| Formula | Space group | Method | Remark | Result |
|---|---|---|---|---|
| Ba6 Se1 Te5 | C2/m, #12 | r2SCAN+rVV10 | - | single-crystal elastic constant C46 11.0 GPa |
| Co8 Mg1 Nb3 | P3m1, #156 | DFT-r2SCAN | - | single-crystal elastic constant C11 243 GPa; single-crystal elastic constant C12 168 GPa; single-crystal elastic constant C13 139 GPa; single-crystal elastic constant C33 268 GPa; single-crystal elastic constant C44 37.2 GPa; single-crystal elastic constant C14 0.4 GPa |
| Mn1 Rb1 Te2 | I-4m2, #119 | r2SCAN+rVV10 | - | single-crystal elastic constant C11 39.8 GPa; single-crystal elastic constant C12 13.1 GPa; single-crystal elastic constant C13 22.9 GPa; single-crystal elastic constant C33 28.7 GPa; single-crystal elastic constant C44 15.6 GPa; single-crystal elastic constant C66 11.1 GPa |
| Ni2SnSb | P-6m2 | DFT-r2SCAN | - | single-crystal elastic constant C11 192 GPa; single-crystal elastic constant C12 103 GPa; single-crystal elastic constant C13 90.4 GPa; single-crystal elastic constant C33 200 GPa; single-crystal elastic constant C44 82.7 GPa |
| HgC12N6H8Cl2 | P-1 | r2SCAN+rVV10 | - | single-crystal elastic constant C24 2.6 GPa; single-crystal elastic constant C25 -0.7 GPa; single-crystal elastic constant C26 0.2 GPa; single-crystal elastic constant C34 1.8 GPa; single-crystal elastic constant C35 -1.9 GPa; single-crystal elastic constant C36 -1.9 GPa |
| V5Ni4Pd | P4/mmm | DFT-r2SCAN | - | single-crystal elastic constant C11 347 GPa; single-crystal elastic constant C12 73.1 GPa; single-crystal elastic constant C13 154 GPa; single-crystal elastic constant C33 334 GPa; single-crystal elastic constant C44 130 GPa; single-crystal elastic constant C66 29.4 GPa |
| Nb1 Ni1 Si2 | P4/nmm, #129 | DFT-r2SCAN | - | single-crystal elastic constant C11 326 GPa; single-crystal elastic constant C12 130 GPa; single-crystal elastic constant C13 119 GPa; single-crystal elastic constant C33 277 GPa; single-crystal elastic constant C44 148 GPa; single-crystal elastic constant C66 156 GPa |
| Bi2 O1 Sc4 | I4/mmm, #139 | DFT-r2SCAN | - | single-crystal elastic constant C11 180 GPa; single-crystal elastic constant C12 57.9 GPa; single-crystal elastic constant C13 58.7 GPa; single-crystal elastic constant C33 76.9 GPa; single-crystal elastic constant C44 31.4 GPa; single-crystal elastic constant C66 67.7 GPa |
| Ba1 Co1 Ga2 | Cmcm, #63 | DFT-r2SCAN | - | single-crystal elastic constant C11 104 GPa; single-crystal elastic constant C12 20.7 GPa; single-crystal elastic constant C13 40.7 GPa; single-crystal elastic constant C22 73.6 GPa; single-crystal elastic constant C23 22.5 GPa; single-crystal elastic constant C33 96.8 GPa |
| LiH2C5O4 | P-1, #2 | DFT-r2SCAN | - | single-crystal elastic constant C45 2.0 GPa; single-crystal elastic constant C46 -9.2 GPa; single-crystal elastic constant C56 -4.4 GPa |
| C2H7N | P21/c, #14 | r2SCAN+rVV10 | elastically unstable | single-crystal elastic constant C44 8.4 GPa; single-crystal elastic constant C55 7.5 GPa; single-crystal elastic constant C66 0.9 GPa; single-crystal elastic constant C15 0.6 GPa; single-crystal elastic constant C25 -4.3 GPa; single-crystal elastic constant C35 0.5 GPa |
| Gd5 Lu3 O12 | I212121, #24 | DFT-r2SCAN | - | single-crystal elastic constant C11 218 GPa; single-crystal elastic constant C12 112 GPa; single-crystal elastic constant C13 112 GPa; single-crystal elastic constant C22 220 GPa; single-crystal elastic constant C23 112 GPa; single-crystal elastic constant C33 221 GPa |
| Bi2 O6 Se1 | Ccce, #68 | DFT-r2SCAN | - | single-crystal elastic constant C11 159 GPa; single-crystal elastic constant C12 82.0 GPa; single-crystal elastic constant C13 64.1 GPa; single-crystal elastic constant C22 186 GPa; single-crystal elastic constant C23 88.5 GPa; single-crystal elastic constant C33 176 GPa |
| Ba3CrN3 | P63/m | DFT-r2SCAN | - | single-crystal elastic constant C11 50.4 GPa; single-crystal elastic constant C12 7.9 GPa; single-crystal elastic constant C13 35.6 GPa; single-crystal elastic constant C33 101 GPa; single-crystal elastic constant C44 23.5 GPa |
| La1 Sr3 Te4 | Cmmm, #65 | r2SCAN+rVV10 | - | single-crystal elastic constant C44 15.8 GPa; single-crystal elastic constant C55 48.1 GPa; single-crystal elastic constant C66 15.9 GPa |
| La2 Ni8 P1 | Amm2, #38 | DFT-r2SCAN | - | single-crystal elastic constant C44 58.7 GPa; single-crystal elastic constant C55 72.6 GPa; single-crystal elastic constant C66 42.3 GPa |